Calculations on a Cd-for-Al substitution (CdAl) (site 2 of 2) in Al₃AgLa₁₂ [P4/mmm] (1/6 substitution) with r2SCAN meta-GGA yield a lattice constant a of 4.989 Å, a lattice constant c of 20.05 Å, a mean distance from the doped site to its 12 nearest neighbours of 3.560 Å and a change in volume per atom of 0.643 %.

With r2SCAN meta-GGA, we obtain for a W-for-Nb substitution (WNb) (3-fold site) in Nb₄Ba₅LiO₁₅ [R-3m] (1/4 substitution) (remark: doubtful) a substitution energy of 2.39 eV.

Calculations on the (001) surface of ZrBi [P4/nmm] (12.6 Å film) with PET-OMAD-S (machine-learned potential) yield a surface energy of 0.29 J/m2.

Calculations on the (11-20) surface of Ba2Pd6GeAs [R-3m] (10.0 Å film) with HSE06 hybrid DFT yield a theoretical band gap of 0.00 eV.

With DFT (PBEsol), we obtain for the (11-20) surface of Zr4ZnInC2 [P-6m2] (8.3 Å film) a surface energy of 1.94 J/m2.

Calculations on Al₄CoGd₂Ge₂(100) [I4/mmm] (slab thickness = 6.2 Å) with DFT (PBEsol) yield a work function of 3.98 eV.

With r2SCAN+D3(BJ)-ATM, we obtain for ordered Hg₀.₅Zn₀.₅S [Pmc2₁] a formation energy of -0.64 eV/atom.

Calculations on a Mg-for-Ag substitution (MgAg) in In₂AgNb [P4/mmm] (1/8 substitution) with HSE06 hybrid DFT yield a density of states within about 0.4 eV of the Fermi level of 0.239 states/eV per atom.

With r2SCAN meta-GGA, we obtain for AlIn₂Sb₃ [Cmc2₁] (remark: doubtful: it includes the strain energy of another functional's geometry) a formation energy of 0.01 eV/atom.

Calculations on a neutral Nb vacancy (VNb) (site 3 of 3) in Nb₃LiO₈ [P1] (supercell size: 36 atoms, reference: pure elements) with HSE06 hybrid DFT (remark: doubtful: it includes the strain energy of another functional's geometry) yield a formation energy of 13.45 eV.

With PET-MAD-S 1.6 (machine-learned potential), we obtain for AlTiN [I-4m2] (remark: without LO-TO splitting) a highest zone-center phonon of 675 cm-1.

Calculations on CaSnSe2 [P4/mmm] with r2SCAN meta-GGA yield a bulk modulus of 53 GPa.

Calculations on MgRb₂CsBr₅ [Immm] with MACE-MPA-0 (machine-learned potential) yield a lowest optical phonon at the zone centre (negative if imaginary) of 25.86 cm⁻¹.

With BEEF-vdW, we obtain for a neutral La-on-Ba antisite in BaLa3Ag4 [P4/mmm] (32-atom cell) a density of states within about 0.4 eV of the Fermi level of 1.134 states/eV per atom.

With DFT (PBEsol), we obtain for neutral antisite Sc on the Mn sublattice (ScMn) in Fe₂MnScC [P4/mmm] (calculated in a cell of 40 atoms) a density of states within about 0.4 eV of the Fermi level of 1.015 states/eV per atom, a spin polarisation near the Fermi level of -11.05 %, a net spin moment of the cell of 3.376 μB and a largest spin moment on one atom of 1.531 μB.

Calculations on HfBaSe₃ [Cmcm] with PET-MAD-S 1.6 (machine-learned potential) yield a volume of 29.5 Å³/atom.

With DFT-LDA, we obtain for neutral antisite Te on the Zr sublattice (TeZr) in Zr₂N₂Te [P-3m1] (calculated in a cell of 30 atoms) a density of states within about 0.4 eV of the Fermi level of 0.131 states/eV per atom.

With r2SCAN+SOC, we obtain for RuV₁₁(001) [Immm] (slab thickness = 6.2 Å) a work function of 4.88 eV.

With r2SCAN meta-GGA, we obtain for L21 GaNi₂Zr a lattice constant a of 6.063 Å, a density of 8.294 g/cm³, a mean distance to the nearest neighbour of 2.625 Å and a mean distance from Zr to its 8 nearest neighbours of 2.625 Å. As measured, it has a = 6.098 Å (L2_1 Heusler, polycrystal, 300 K, powder XRD Rietveld).

Calculations on Ni₈Nb(100) [I4/mmm] (slab thickness = 3.7 Å) with HSE06 hybrid DFT yield a magnetic moment of 0.60 μB/atom.

With r2SCAN+SOC, we obtain for a neutral La interstitial (Laᵢ) in AgRuLa₂C [P4/mmm] (supercell size: 30 atoms, reference: pure elements) (remark: doubtful: it includes the strain energy of another functional's geometry) a formation energy of 4.18 eV.

Calculations on a Li-for-Ag substitution (LiAg) in AgMo₇ [C2/m] (1/4 substitution) with r2SCAN meta-GGA yield a substitution energy of -0.57 eV.

Calculations on a Bi-for-Mg substitution (BiMg) in normal spinel Al₂MgO₄ (1/8 substitution) with DFT-LDA yield a net spin moment of the cell of 0.998 μB and a largest spin moment on one atom of 0.851 μB.

Calculations on As substituting for Hg in β-HgS [F-43m] (1 in 27) with DFT (PBEsol) yield a theoretical gap between filled and empty levels of 0.000 eV.